DFT results

HSE06 gives As incorporated on the Zn sublattice (AsZn) in wurtzite ZnO (1 of 24 replaced) a calculated width of the largest electronic gap close to E_F of 2.047 eV and a calculated energy gap between occupied and unoccupied states of 0.000 eV. In the lab, undoped ZnO (P63mc) shows a band gap of 3.44 eV (0 K).

DD-r2SCANH gives a neutral vacancy on the S sublattice (VS) (site 3 of 4) in tetragonal Cd6ZnS7 in I-4m2 (supercell size: 28 atoms) a calculated width of the largest electronic gap close to E_F of 2.218 eV and a calculated energy gap between occupied and unoccupied states of 2.218 eV.

r2SCAN+SOC gives Pd incorporated on the Ca sublattice (PdCa) in brownmillerite-type Ca2Al2O5 (doped with 25% palladium) (remark: doubtful) a calculated width of the largest electronic gap close to E_F of 1.552 eV.

HISS gives monoclinic ZrICl in C2/m a calculated width of the largest electronic gap close to E_F of 1.158 eV and a calculated energy gap between occupied and unoccupied states of 1.158 eV.

r2SCAN0 gives a neutral vacancy on the Zr sublattice (VZr) (site 2 of 2) in trigonal ordered Hf0.6Zr0.4S1.8Se0.2 in P3m1 (supercell size: 45 atoms) a calculated width of the largest electronic gap close to E_F of 2.114 eV and a calculated energy gap between occupied and unoccupied states of 2.114 eV.

r2SCAN gives Sb on a lattice site (SbSe) in trigonal Se (1 of 27 replaced) a calculated width of the largest electronic gap close to E_F of 0.386 eV and a calculated energy gap between occupied and unoccupied states of 0.000 eV. When undoped Se (P3121) is measured, the band gap is 1.74 eV.

PBEsol predicts that a neutral vacancy on the C sublattice (VC) in rhombohedral AgNCO in R-3 (supercell size: 24 atoms) (remark: doubtful) has a calculated width of the largest electronic gap close to E_F of 1.326 eV.

HSE06 predicts that tetragonal Ag5InF8 in I-4 has a calculated width of the largest electronic gap close to E_F of 1.866 eV and a calculated energy gap between occupied and unoccupied states of 1.866 eV.

r2SCAN gives Te incorporated on the Be sublattice (TeBe) in zinc-blende BeSe in F-43m (1 of 27 replaced) a calculated width of the largest electronic gap close to E_F of 0.957 eV and a calculated energy gap between occupied and unoccupied states of 0.957 eV. Experimentally, undoped BeSe (F-43m) has a band gap of 4.2 eV.

PBEsol+D3(BJ) predicts that cubic Cs2LuAgCl6 in Fm-3m has a calculated width of the largest electronic gap close to E_F of 3.375 eV and a calculated energy gap between occupied and unoccupied states of 3.375 eV.

PBEsol gives Cd incorporated on the Bi sublattice (CdBi) (site 2 of 2) in rhombohedral CaBi2ZrO6 in R3 (1 of 8 replaced) a calculated width of the largest electronic gap close to E_F of 2.986 eV and a calculated energy gap between occupied and unoccupied states of 0.000 eV.

vdW-DF2 gives β-V2O5 a calculated width of the largest electronic gap close to E_F of 1.497 eV and a calculated energy gap between occupied and unoccupied states of 1.497 eV. Experiment gives V2O5 (Pmmn) a band gap of 2.2 eV (indirect).